DFT results

## Al₃NbRh₂(110) surface (No. 123), 10.4 Å film
PET-OMat-S (machine-learned potential) results
γ_surf: 1.71 J/m2

## GeN₂Ti₃ (No. 194)
HSE03 results
mean density of states in a window of roughly ±0.4 eV centred on EF: 0.369 states/eV per atom

## Sn3PtS7Te (R3m), Nb substituting for Pt, 1 in 4
HSE06 results
remark: doubtful
calculated largest energy gap near the Fermi level: 0.336 eV
calculated energy gap between occupied and unoccupied states: 0.336 eV

## C₂CsCu (No. 131), neutral missing C atom, 32-atom cell, from the pure elements
HSE06 results
remark: doubtful: it includes the strain energy of another functional's geometry
formation energy: 3.66 eV

## AuMg₂Rh(110) surface (No. 123), 11.4 Å film
HISS+SOC results
calculated energy gap: 0.00 eV

## Rb2AcLaS4 (P2/m), As substituting for S (next to 2 Ac, 1 La and 3 Rb), 1 in 16
r²SCAN+D4 results
substitution energy E_sub: 3.49 eV

## Mg₄Sr(100) surface (No. 87), 10.8 Å film
HSE06 results
remark: doubtful: it includes the strain energy of another functional's geometry
γ_surf: 0.50 J/m2

## Ag₃AlLa(100) surface (No. 107), 8.6 Å film
r²SCAN+SOC results
work function Φ: 3.56 eV

## Fe2Au4Pd3 (C2/m)
HSE03 results
calculated energy gap: 0.00 eV

## BaO₄SrTl₄ (No. 10)
rev-vdW-DF2 results
remark: doubtful: it relaxed to a cell whose proportions differ from the given one's by over 8%
bulk modulus B: 35 GPa

## YScN2 (Pmm2)
GW (G0W0 from r²SCAN) results
calculated largest energy gap near the Fermi level: 0.719 eV
calculated energy gap between occupied and unoccupied states: 0.719 eV

## Ba₂HfMoO₆ (No. 225), Cs dopant on a Ba site, 1 in 8
PBEsol results
remark: doubtful
substitution energy E_sub: 2.20 eV